First-principles data

* SiO2 (amorphous), one Kr atom, bottleneck of one cell, ring = 9 Si + 9 O, d(bottleneck center–nearest atom) = 2.58 Å in the unperturbed host, guest–host d_min = 2.84 Å for Kr···O: r²SCAN+rVV10 (remark: not checked against measurements; a learned potential made the glass) gas permeation barrier, taken as the maximum insertion energy along the easiest path through the glass with respect to the free gas 0.33 eV, Ea for diffusion (highest transition state on the easiest route through the glass vs. the most stable site) 0.62 eV, ΔE_ZPE for the barrier to permeation 0.01 eV
* hydrogenated amorphous silicon carbonitride (SiCN:H) with 21% H (modelled as Si46N32C26H28), one CH4 molecule, at one cell's bottleneck, in a ring of 8 Si, 4 C and 4 N atoms, centred 1.51 Å from the nearest atom of the undisturbed glass, closest contact H to H 1.81 Å: PBE0-D3(BJ) on r²SCAN+rVV10 geometries (remark: not checked against measurements; the glass is a bond-switching model; for the intact gas, which may also react with the glass) gas permeation barrier, taken as the maximum insertion energy along the easiest path through the glass with respect to the free gas 2.11 eV, Ea for diffusion (highest transition state on the easiest route through the glass vs. the most stable site) 2.54 eV
* amorphous SiOCN with 11% H (modelled as Si40O40N18C10H14), one NH3 molecule, at one cell's bottleneck, in a ring of 8 Si, 2 C, 1 N and 5 O atoms, centred 2.22 Å from the nearest atom of the undisturbed glass, closest contact H to N 1.91 Å: r²SCAN+rVV10 (remark: not checked against measurements; the glass is a bond-switching model) gas permeation barrier, taken as the maximum insertion energy along the easiest path through the glass with respect to the free gas 0.39 eV, Ea for diffusion (highest transition state on the easiest route through the glass vs. the most stable site) 1.28 eV, ΔE_ZPE for the barrier to permeation 0.12 eV
* organosilicate glass (SiCOH) with one methyl group to three Si (modelled as Si30C10O55H30), one He atom, at one cell's bottleneck, in a ring of 9 Si and 9 O atoms, centred 2.13 Å from the nearest atom of the undisturbed glass, closest contact He to H 2.21 Å: rev-vdW-DF2 on r²SCAN+rVV10 geometries (remark: not checked against measurements; the glass is a bond-switching model; the top is approximate, as no saddle converged) gas permeation barrier, taken as the maximum insertion energy along the easiest path through the glass with respect to the free gas 0.07 eV, Ea for diffusion (highest transition state on the easiest route through the glass vs. the most stable site) 0.12 eV
* amorphous SiC:H with a hydrogen content of 42 at.% (simulation cell Si40C44H60), one Ne atom, bottleneck of one cell, d(center–nearest atom) = 1.37 Å in the unperturbed host, guest–host d_min = 2.03 Å for Ne···H: rev-vdW-DF2 on r²SCAN+rVV10 geometries (remark: not checked against measurements; the glass is a bond-switching model) gas permeation barrier, taken as the maximum insertion energy along the easiest path through the glass with respect to the free gas 0.50 eV, Ea for diffusion (highest transition state on the easiest route through the glass vs. the most stable site) 0.58 eV
* trigonally bonded (sp²) a-BN, one NH3 molecule, bottleneck of one cell, ring = 6 B + 6 N, d(bottleneck center–nearest atom) = 1.88 Å in the unperturbed host, guest–host d_min = 1.82 Å for H···N: PBE0-D3(BJ) on r²SCAN+rVV10 geometries (remark: not checked against measurements; the glass is a bond-switching model; for the intact gas, which may also react with the glass; a lower path may be missing) gas permeation barrier, taken as the maximum insertion energy along the easiest path through the glass with respect to the free gas 3.10 eV, Ea for diffusion (highest transition state on the easiest route through the glass vs. the most stable site) 4.67 eV
* non-crystalline silicon oxycarbide containing 9 atom % C but no H (simulation cell Si42C10O64), one triplet O2 molecule, bottleneck site of one cell, centred 2.35 Å from the nearest atom of the original gas-free glass, encircled by 10 Si, 1 C and 9 O ring atoms, nearest contact oxygen to oxygen at 2.49 Å: rev-vdW-DF2 on r²SCAN+rVV10 geometries (remark: not checked against measurements; the glass is a bond-switching model; the search can miss sites where the gas takes an electron or reacts) gas permeation barrier, taken as the maximum insertion energy along the easiest path through the glass with respect to the free gas 0.49 eV, Ea for diffusion (highest transition state on the easiest route through the glass vs. the most stable site) 0.78 eV
* F-doped silicon oxide (SiOF) with 7 at.% F (amorphous Si36F8O68 model), one N2 molecule, bottleneck site of one supercell, within a ring formed by 9 Si and 9 O atoms, centred 1.68 Å from the closest atom of the undistorted network, shortest contact N···F = 2.48 Å: r²SCAN on r²SCAN+rVV10 geometries (remark: not checked against measurements; the glass is a bond-switching model) gas permeation barrier, taken as the maximum insertion energy along the easiest path through the glass with respect to the free gas 1.16 eV, Ea for diffusion (highest transition state on the easiest route through the glass vs. the most stable site) 1.24 eV
* PSG with a 1:8 P:Si atomic ratio (modeled as Si32P4O74), one HF molecule, at one supercell's bottleneck, ringed by 8 Si, 1 P and 9 O atoms and centred 2.24 Å from the nearest atom of the empty host, with a closest H–O contact of 1.51 Å: r²SCAN on r²SCAN+rVV10 geometries (remark: not checked against measurements; the glass is a bond-switching model) gas permeation barrier, taken as the maximum insertion energy along the easiest path through the glass with respect to the free gas 0.16 eV, Ea for diffusion (highest transition state on the easiest route through the glass vs. the most stable site) 0.81 eV
* porous OSG (SiCOH) network of composition Si27C18O45H54 with three Si atoms for every two methyl groups, one He atom, bottleneck of one cell, d(center–nearest atom) = 2.95 Å in the unperturbed host, guest–host d_min = 2.98 Å for He···H: PBE0-D3(BJ) on r²SCAN+rVV10 geometries (remark: not checked against measurements; the glass is a bond-switching model; the top is approximate, as no saddle converged) gas permeation barrier, taken as the maximum insertion energy along the easiest path through the glass with respect to the free gas -0.02 eV, Ea for diffusion (highest transition state on the easiest route through the glass vs. the most stable site) 0.02 eV
* HfSiO4 (amorphous), one He atom, at one supercell's bottleneck, ringed by 4 Hf, 2 Si and 6 O atoms and centred 2 Å from the nearest atom of the empty host, with a closest He–O contact of 2.29 Å: r²SCAN on r²SCAN+rVV10 geometries (remark: not checked against measurements; a learned potential made the glass) gas permeation barrier, taken as the maximum insertion energy along the easiest path through the glass with respect to the free gas 0.35 eV, Ea for diffusion (highest transition state on the easiest route through the glass vs. the most stable site) 0.37 eV
* OSG (SiCOH) with one methyl group per Si atom (modeled as Si22C22O33H66), one Ar atom, bottleneck of one cell, d(center–nearest atom) = 1.87 Å in the unperturbed host, guest–host d_min = 2.63 Å for Ar···H: PBE0-D3(BJ) on r²SCAN+rVV10 geometries (remark: not checked against measurements; the glass is a bond-switching model) gas permeation barrier, taken as the maximum insertion energy along the easiest path through the glass with respect to the free gas 0.18 eV, Ea for diffusion (highest transition state on the easiest route through the glass vs. the most stable site) 0.33 eV
* GeS2 (amorphous), one H2 molecule, bottleneck of one cell, ring = 9 Ge + 8 S, d(bottleneck center–nearest atom) = 2.37 Å in the unperturbed host, guest–host d_min = 2.49 Å for H···S: r²SCAN+rVV10 (remark: not checked against measurements; a learned potential made the glass; the top is approximate, as no saddle converged) gas permeation barrier, taken as the maximum insertion energy along the easiest path through the glass with respect to the free gas 0.28 eV, Ea for diffusion (highest transition state on the easiest route through the glass vs. the most stable site) 0.38 eV, ΔE_ZPE for the barrier to permeation 0.08 eV
* Si32C16O48H32 supercell representing OSG (SiCOH) with one CH2 bridge per three oxygen bridges, one Xe atom, in the ring of 10 Si, 3 C and 7 O atoms forming one cell's bottleneck, centered 1.27 Å from the closest atom of the undeformed glass, with a closest contact of 2.57 Å between Xe and H: PBE0-D3(BJ) on r²SCAN+rVV10 geometries (remark: not checked against measurements; the glass is a bond-switching model) gas permeation barrier, taken as the maximum insertion energy along the easiest path through the glass with respect to the free gas 1.83 eV, Ea for diffusion (highest transition state on the easiest route through the glass vs. the most stable site) 2.25 eV
* HfO2 (amorphous), one He atom: r²SCAN on r²SCAN+rVV10 geometries (remark: not checked against measurements; a learned potential made the glass; in some cells the top is approximate, as no saddle converged) permeation energy barrier ΔE_perm (top of the easiest pathway through the glass, with the free gas as zero), median value for 5 cells 2.01 eV, median percolation barrier for diffusion through 5 glass cells, each measured from its deepest site 1.59 eV
* TiO2 (amorphous), one He atom, bottleneck of one cell, ring = 4 Ti + 4 O, d(bottleneck center–nearest atom) = 1.87 Å in the unperturbed host, guest–host d_min = 2.00 Å for He···O: rev-vdW-DF2 on r²SCAN+rVV10 geometries (remark: not checked against measurements; a learned potential made the glass) gas permeation barrier, taken as the maximum insertion energy along the easiest path through the glass with respect to the free gas 1.34 eV, Ea for diffusion (highest transition state on the easiest route through the glass vs. the most stable site) 1.15 eV
* B- and P-doped silica glass with B:P:Si = 3:2:14 (simulated as Si28B6P4O75), one N2 molecule, at the bottleneck of a single glass model, ring made of 5 Si, 2 B and 7 O, centered 1.97 Å from the nearest atom of the undeformed glass, closest gas–glass pair N–B at 2.59 Å: r²SCAN+rVV10 (remark: not checked against measurements; the glass is a bond-switching model) gas permeation barrier, taken as the maximum insertion energy along the easiest path through the glass with respect to the free gas 0.99 eV, Ea for diffusion (highest transition state on the easiest route through the glass vs. the most stable site) 1.19 eV, ΔE_ZPE for the barrier to permeation 0.05 eV
* a-SiOₓ (x = 1.75, Si40O70 model), one H2 molecule, bottleneck of one cell, ring = 7 Si + 6 O, d(bottleneck center–nearest atom) = 2.45 Å in the unperturbed host, guest–host d_min = 2.58 Å for H···O: rev-vdW-DF2 on r²SCAN+rVV10 geometries (remark: not checked against measurements; the glass is a bond-switching model) gas permeation barrier, taken as the maximum insertion energy along the easiest path through the glass with respect to the free gas 0.13 eV, Ea for diffusion (highest transition state on the easiest route through the glass vs. the most stable site) 0.27 eV
* Ga2O3 (amorphous), one He atom: PBE0-D3(BJ) on r²SCAN+rVV10 geometries (remark: not checked against measurements; a learned potential made the glass) permeation energy barrier ΔE_perm (top of the easiest pathway through the glass, with the free gas as zero), median value for 5 cells 1.46 eV, median percolation barrier for diffusion through 5 glass cells, each measured from its deepest site 1.38 eV
* TiSi2O6 (amorphous), one H2 molecule, at one supercell's bottleneck, ringed by 3 Ti, 3 Si and 6 O atoms and centred 2.16 Å from the nearest atom of the empty host, with a closest H–O contact of 2.19 Å: PBE0-D3(BJ) on r²SCAN+rVV10 geometries (remark: not checked against measurements; a learned potential made the glass) gas permeation barrier, taken as the maximum insertion energy along the easiest path through the glass with respect to the free gas 0.39 eV, Ea for diffusion (highest transition state on the easiest route through the glass vs. the most stable site) 0.57 eV
* a-SiN:H ([H] = 20 at.%, cell composition Si44N62H26), one N2 molecule, permeation bottleneck of one glass cell, within a ring comprising 6 silicon and 6 nitrogen atoms, nearest atom of the undisturbed matrix 1.07 Å from the centre, shortest contact 2.14 Å, N to H: r²SCAN+rVV10 (remark: not checked against measurements; the glass is a bond-switching model; for the intact gas, which may also react with the glass) gas permeation barrier, taken as the maximum insertion energy along the easiest path through the glass with respect to the free gas 3.63 eV, Ea for diffusion (highest transition state on the easiest route through the glass vs. the most stable site) 3.99 eV, ΔE_ZPE for the barrier to permeation 0.06 eV
* amorphous SiO2 with one OH group per six Si atoms (Si36O75H6 model), one CH4 molecule, bottleneck of one cell, ring = 12 Si + 12 O, d(bottleneck center–nearest atom) = 2.35 Å in the unperturbed host, guest–host d_min = 2.11 Å for H···O: rev-vdW-DF2 on r²SCAN+rVV10 geometries (remark: not checked against measurements; the glass is a bond-switching model) gas permeation barrier, taken as the maximum insertion energy along the easiest path through the glass with respect to the free gas 0.75 eV, Ea for diffusion (highest transition state on the easiest route through the glass vs. the most stable site) 1.10 eV
* Nb2O5 (amorphous), one Ar atom, bottleneck of one cell, ring = 5 Nb + 5 O, d(bottleneck center–nearest atom) = 1.91 Å in the unperturbed host, guest–host d_min = 2.48 Å for Ar···O: r²SCAN on r²SCAN+rVV10 geometries (remark: not checked against measurements; a learned potential made the glass; bonds of the glass change) gas permeation barrier, taken as the maximum insertion energy along the easiest path through the glass with respect to the free gas 3.15 eV, Ea for diffusion (highest transition state on the easiest route through the glass vs. the most stable site) 2.80 eV
* Si2N2O (amorphous), one Kr atom, at the bottleneck of a single glass model, ring made of 6 Si, 2 N and 4 O, centered 1.98 Å from the nearest atom of the undeformed glass, closest gas–glass pair Kr–N at 2.44 Å: PBE0-D3(BJ) on r²SCAN+rVV10 geometries (remark: not checked against measurements; a learned potential made the glass) gas permeation barrier, taken as the maximum insertion energy along the easiest path through the glass with respect to the free gas 4.85 eV, Ea for diffusion (highest transition state on the easiest route through the glass vs. the most stable site) 5.17 eV